Simulation summary

| compound | space group | case | theory | remark | work function Φ [eV] |
|---|---|---|---|---|---|
| Y6BiSe5 | C2/m, No. 12 | (010) facet, 6.1 Å thick layer | r²SCAN+SOC | - | 2.70 |
| BaMn2Bi2 | I4/mmm, No. 139 | (101) facet, 12.9 Å thick layer | PBEsol | not the ground state | 3.78 |
| Ru4Ni | Immm, No. 71 | (110) facet, 8.6 Å thick layer | SOGGA | - | 5.10 |
| LaIrGeN | - | (100)-oriented slab, roughly 10 angstroms thick, using the ordered phase's crystallographic axes, outermost iridium atoms replaced by palladium | PBEsol | - | 3.02 |
| ZrTi3N2 | Amm2 | (010) surface, 3.5 Å film | HSE06 | - | 3.76 |
| MoRuAl4 | Cmmm, No. 65 | (100) facet, 6.8 Å thick layer | vdW-DF-C09 | - | 4.30 |
| CaAg2Ga | R-3m | (11-20) surface, 11.3 Å film | MGGAC | - | 3.88 |
| ordered LaNiGe0.5Si0.5 | P-6m2, No. 187 | (11-20) facet, 8.1 Å thick layer | PBEsol | - | 3.72 |
| Ti2Cr | I4/mmm, No. 139 | (101) facet, 11.6 Å thick layer | r²SCAN | - | 3.47 |
| MgAl2B6 | - | (10-10) film, about 14 Å thick ({11-20} on the underlying hexagonal axes), with In for the outermost Al | LDA | - | 4.39 |
| BaIr2BAs | I4mm, No. 107 | (100) facet, 7.9 Å thick layer | LDA | - | 4.05 |
| Zr2ZnN | Cmcm, No. 63 | (100) facet, 6.5 Å thick layer | HISS | doubtful: the cells may differ in a second way, such as a distortion that only some of them made, so their differences needn't come from the stated change | 3.38 |
| RhIn2 | P-62m, No. 189 | (10-10) facet, 12.8 Å thick layer | HSE06 | - | 4.03 |
| Mg3Ir2Ag | - | (110)-oriented slab, roughly 11 angstroms thick, using the ordered phase's crystallographic axes, outermost silver atoms replaced by gold | HSE06 | doubtful: the k-mesh, or the interpolation on it, may be too coarse | 4.34 |
| Y2NiAl4Si2 | I4/mmm, No. 139 | (101) facet, 8.0 Å thick layer | HSE06 | - | 3.98 |
| MgY2Sc | - | (110) film, about 7 Å thick, with Cd for the outermost Mg | mBEEF | - | 2.98 |
| W7Ag | Cmmm, No. 65 | (100) facet, 4.7 Å thick layer | r²SCAN | - | 4.20 |
| ZnSn2Bi | R3m | (11-20) surface, 4.4 Å film | TASK | doubtful | 4.04 |
| Ir2Co | C2/m, No. 12 | (100) facet, 4.7 Å thick layer | PBEsol | - | 5.36 |
| VMo | Pm-3m | (110) surface, 8.6 Å film | PBEsol | - | 4.66 |
| Rh2Si | Pnma, No. 62 | (100) facet, 10.7 Å thick layer | SCAN+rVV10 | - | 4.52 |
| PdAu2Sn6 | - | (100)-oriented slab, roughly 10 angstroms thick, using the ordered phase's crystallographic axes, outermost tin atoms replaced by indium | HSE06 | - | 4.25 |
| Ta2NbP | - | (010)-oriented slab, roughly 14 angstroms thick, using the ordered phase's crystallographic axes, outermost niobium atoms replaced by zirconium | r²SCAN | - | 3.83 |
| Ti2CoAl | R3m, No. 160 | (11-20) facet, 8.5 Å thick layer | r²SCAN | doubtful | 3.29 |